{"formula": "rubidium magnesium phosphide (RbMgP)", "sg": "P4/nmm, no. 129", "case": "same cell size and shape as KMgP", "xc": "HSE", "calculated band gap [eV]": 2.40}
{"formula": "CaAu2 intermetallic", "sg": "Imma, no. 74", "case": "same cell size and shape as CaZn2", "xc": "HSE", "density of states within about 0.2 eV of the Fermi level [states/eV per atom]": 0.315}
{"formula": "nickel tin antimonide (Ni2SnSb)", "sg": "P-6m2, no. 187", "xc": "GGA-PBEsol", "density of states within about 0.2 eV of the Fermi level [states/eV per atom]": 0.489, "mean Fermi velocity [10⁵ m/s]": 6.592, "Drude plasma energy (mean over directions) [eV]": 6.321, "Drude plasma energy (in the basal plane) [eV]": 6.960, "Drude plasma energy (along c) [eV]": 4.791, "resistivity times mean free path, ρλ (mean over directions) [10⁻¹⁶ Ω m²]": 9.419}
{"formula": "AsHf4O2Te", "sg": "P-6m2, no. 187", "xc": "SevenNet-l3i5 (machine-learned potential)", "remark": "doubtful: it relaxed to a cell whose proportions differ from the given one's by over 8%", "elastic constant C44 [GPa]": 37.64, "Poisson's ratio (Hill average)": 0.379, "longitudinal speed of sound in a polycrystal [km/s]": 4.148, "transverse speed of sound in a polycrystal [km/s]": 1.830, "elastic Debye temperature [K]": 242.8}
{"formula": "CdS2Se2Zn3", "sg": "Pm, no. 6", "xc": "HSE", "calculated band gap [eV]": 2.41}
{"formula": "indium gallium nitride (In5GaN6)", "sg": "C222, no. 21", "xc": "LDA", "calculated band gap [eV]": 0.00}
{"formula": "Ba4OTe3", "sg": "Pm-3m, no. 221", "xc": "GGA-PBEsol", "volume [Å³/atom]": 38.1}
{"formula": "Zr2TiAu intermetallic", "sg": "P4/mmm, no. 123", "case": "-1.6% (100) biaxial strain", "xc": "r²SCAN", "density of states within about 0.2 eV of the Fermi level [states/eV per atom]": 0.850, "mean Fermi velocity [10⁵ m/s]": 2.732, "energy relative to the unstrained cell [meV/atom]": 6.062, "mean in-plane stress, positive in tension [GPa]": -3.036}
{"formula": "zirconium tin oxide (ZrSnO4)", "sg": "Cmmm, no. 65", "xc": "HSE", "lattice constant a [Å]": 6.784, "lattice constant b [Å]": 6.850, "lattice constant c [Å]": 3.208, "density [g/cm³]": 6.102, "mean distance to the nearest neighbour [Å]": 2.070, "shortest distance from Zr to its first shell of neighbours [Å]": 2.084}
{"formula": "VPt intermetallic", "sg": "P4/nmm, no. 129", "xc": "HSE", "density of states within about 0.4 eV of the Fermi level [states/eV per atom]": 0.561, "highest zone-centre vibration of the computed cell [cm⁻¹]": 305.8}
{"formula": "CaIn2P2", "sg": "R-3m", "xc": "HSE", "calculated band gap [eV]": 1.07}
{"formula": "As2OSe2", "sg": "P21", "xc": "r2SCAN+D3(BJ)", "mean distance from Se to its 2 nearest neighbours [Å]": 2.443}
{"formula": "CNNaO", "sg": "R-3, no. 148", "case": "same cell size and shape as AgNCO", "xc": "GGA-PBEsol", "static permittivity": 3.8}
{"formula": "rubidium rhodium hydride (Rb3RhH6)", "sg": "Fm-3m, no. 225", "case": "uniaxially strained by -2.4% along [110], zero transverse strain", "xc": "GGA-PBEsol", "static permittivity": 7.9}
{"formula": "yttrium manganese ruthenium germanide (YMnRuGe2)", "sg": "F222, no. 22", "xc": "HSE", "density of states within about 0.4 eV of the Fermi level [states/eV per atom]": 0.314, "spin polarisation near the Fermi level [%]": -0.58, "largest spin moment on one atom [μB]": 3.923}
{"formula": "AuBrCa2O2", "sg": "R-3m, no. 166", "xc": "BLYP", "shear modulus (Hill average) [GPa]": 22.08, "Young's modulus (Hill average) [GPa]": 58.61, "elastic constant C11 [GPa]": 92.58, "elastic constant C12 [GPa]": 45.06, "elastic constant C13 [GPa]": 32.42}